Calculated properties

| Compound | System | Method | Remark | Result |
|---|---|---|---|---|
| amorphous InGaZnO₄ | O atom (bonded to 2 In and 2 Zn; 3.31 Å from the defect) at an O vacancy holding two H (charge +2; as one H on metal and a hydroxyl; the missing O was bonded to 1 In, 1 Ga and 1 Zn; nearest metals Ga at 1.8 Å, In at 2.4 Å, Zn at 2.5 Å, Zn at 3.0 Å and Ga at 3.6 Å) | LAK on r2SCAN geometries | such values missed their lab check; a learned potential made the glass | oxygen-17 quadrupolar coupling C_Q 2.18 MHz |
| HgCl₂(cr) | crystal of discrete molecules packed in Pnma, primitive cell of 4 f.u. | r2SCAN+rVV10//rev-vdW-DF2 | the same calculation in rev-vdW-DF2 missed its lab check on differences between like compounds | ΔE_sub (static, no vibrations) 92.3 kJ/mol; ΔH_subl at T = 298 K 88.7 kJ/mol |
| aqueous conversion of [Sn(C2H6O7P2)(OH)2(H2O)2] (octahedral, singlet, ligand bound by 2 phosphoryl O, protonated at alcohol O and phosphoryl O ×2) to [Sn(C2H7O7P2)(OH)3(H2O)2] (octahedral, singlet, ligand bound by 1 phosphoryl O, protonated at alcohol O and phosphoryl O ×3) | balanced by liquid water; ligand, in any protonation state: 1-hydroxyethane-1,1-diphosphonate | r2SCAN-D4/SMD//B3LYP-D4 with no outer waters | not checked against measurements | ΔG⦵ at 25 °C 23.3 kJ/mol |
| V_O defect in amorphous In₂O₃ | 180-atom cell, configuration 2 | DD-PBE0 + transition-state theory with r2SCAN prefactors | a learned potential made the glass; not checked against measurements; corrected for the glass's own relaxation | diffusion activation energy of the defect (charge state +2, 100–400 °C) 0.94 eV; log₁₀(D₀ / cm² s⁻¹) for charge state +2, 100–400 °C -1.8 |